Calculations on CrB-type tantalum monoboride with DFT (LDA) yield a density of states within about 0.2 eV of the Fermi level of 0.215 states/eV per atom and a mean Fermi velocity of 6.482 10⁵ m/s. Calculations on TiNi2Si2 [I4/mmm] with r²SCAN+SOC yield a density of states within about 0.2 eV of the Fermi level of 0.724 states/eV per atom. Calculations on Fe2Co [I4/mmm] (at 12 GPa) with DFT-PBEsol yield a density of states within about 0.2 eV of the Fermi level of 0.642 states/eV per atom, a mean Fermi velocity of 4.096 10⁵ m/s, a spin polarisation near the Fermi level of -27.38 % and a largest spin moment on one atom of 2.552 μB. Calculations on tetragonal Ge2Sn [P4/nmm] (at the lattice parameters of Ni2Sn) with DFT-HSE06 yield a density of states within about 0.2 eV of the Fermi level of 0.272 states/eV per atom. With DFT (LDA), we obtain for tetragonal Mg2Rh [I4/mcm] a density of states within about 0.2 eV of the Fermi level of 0.350 states/eV per atom. Calculations on monoclinic TaSnSi2CGe3 [Cm] with DFT-r2SCAN yield a density of states within about 0.2 eV of the Fermi level of 0.289 states/eV per atom. Calculations on rhombohedral In3Al2N3As2 [R3m] with DFT-r2SCAN (remark: doubtful) yield a density of states within about 0.2 eV of the Fermi level of 0.081 states/eV per atom. Calculations on orthorhombic CoNi4 [Immm] with HISS (remark: doubtful: the cell isn't fully relaxed) yield a density of states within about 0.2 eV of the Fermi level of 0.309 states/eV per atom, a spin polarisation near the Fermi level of -35.69 % and a largest spin moment on one atom of 2.361 μB.